According to Boltzmann equation in r²SCAN+rVV10, monoclinic CsRb$_{2}$TlNd$_{4}$Te$_{8}$ in C2/m, #12 (temperature: 300) has an average κ$_{L}$ at 300 K (BTE, r2SCAN) of 0.67 W m-1 K-1, a κ$_{lat}$ along the lowest-conductivity axis (T = 300 K, BTE, r²SCAN) of 0.55 W m-1 K-1, a κ$_{L}$,max/κ$_{L}$,min at 300 K (r2SCAN, BTE) of 1.39, a mean relative phonon linewidth at 300 K (dispersion-corrected r2SCAN) of 4.9 % and a fractional contribution of intermode tunnelling to κ$_{ph}$ at T = 300 K from the phonon Boltzmann equation in r2SCAN of 27.83 %.
According to r2SCAN, monoclinic BaYAlTiO$_{6}$ in Cm, #8 has a calculated density of 5.67 g/cm3, an energy relative to competing phases of 66 meV per atom and an E$_{coh}$ of 6.60 eV atom⁻¹.